- SnPt₂O₆ (space group C2/m, no. 12), two-dimensional (2D) nanosheet, 1 ML: r2SCAN+D3(BJ) valence band maximum below the vacuum level 7.33 eV